We ran AM05 on Ru2PtNiGe4 (space group Pm) (+2% [100] uniaxial strain, lateral dimensions fixed) and found that its density of states within about 0.4 eV of the Fermi level is 0.448 states/eV per atom.
We ran HSE06@PBE on hexagonal GST225 (space group P-3m1) (remark: doubtful: the k-points may have missed a band edge, or a crossing of bands) and found that its computed band gap is 0.45 eV. When it is measured, the optical gap is 0.5 eV (hexagonal).
When a two-dimensional (2D) nanosheet of MnBi2S4 is calculated with PBE+U, the net moment is 0.71 μB/atom.
We ran HSEsol on a sheet of GeC (+0.8% uniaxial strain along a shortest lattice vector) and found that its electron affinity is 2.54 eV.